Computed values

- unpassivated silicon (100) in the p(2×2) tilted-dimer structure, C atom (bonded to 3 H and C; one of 4 alike) of intact adsorbed SiH3(NiPr2), coverage 0.85 per nm²: HSE06 ΔSCF on r2SCAN+rVV10 geometries (remark: not checked against measurements; at best metastable, as a reacted form is lower) C 1s core-level shift (CLS) from the line of C with bonds to 3 H and to C in gas-phase SiH$_{3}$(NiPr$_{2}$) -0.32 eV
- reaction Ta((CH3)3CN)* → TaN* + CH3C(CH3)CH3* on N-terminated ε-TaN(10-11): harmonic transition-state theory on r2SCAN+rVV10//rev-vdW-DF2 (remark: the same calculation in rev-vdW-DF2 missed its lab check on barriers; a lower path, on which other bonds change too, may exist; the barrier may be too low, as DFT didn't follow the whole path) log10(k$_{1}$/s⁻¹), forward step, T = 200 °C -0.6, log10(k$_{1}$/s⁻¹), forward step, T = 300 °C 1.9, log10(k$_{1}$/s⁻¹), forward step, T = 400 °C 3.6, common logarithm of the rate constant of the back reaction in s⁻¹ per site, at 300 °C and unit coverages -5.6
- amorphous Ga2O3, O atom (neighbours Ga at 1.81 Å (which has 3 O), Ga at 1.89 Å (4 O), Ga at 1.97 Å (6 O); 2.83 Å from the defect) at an O vacancy (charge 0; the missing O was bonded to 3 Ga; nearest metals Ga at 1.3 Å, Ga at 1.8 Å, Ga at 1.9 Å, Ga at 3.2 Å and Ga at 3.4 Å): LAK on r2SCAN geometries (remark: such values missed their lab check; a learned potential made the glass; includes a lasting rearrangement of the glass) electric quadrupole coupling constant C_Q of the O-17 nucleus 4.42 MHz, quadrupolar asymmetry parameter η$_{Q}$ 0.35
- dissociation of adsorbed Ta(CH$_{2}$)(CH$_{3}$)$_{2}$Cl$_{2}$ into adsorbed Ta(CH$_{3}$)$_{2}$Cl$_{2}$ and CH$_{2}$ on the Al-terminated Al$_{3}$Ta(110) surface: harmonic transition-state theory on r2SCAN+rVV10//rev-vdW-DF2 (remark: the same calculation in rev-vdW-DF2 missed its lab check on barriers) log10(k$_{1}$/s⁻¹), forward step, T = 200 °C 6.6, log10(k$_{1}$/s⁻¹), forward step, T = 300 °C 7.5, log10(k$_{1}$/s⁻¹), forward step, T = 400 °C 8.2, common logarithm of the rate constant of the back reaction in s⁻¹ per site, at 300 °C and unit coverages 3.6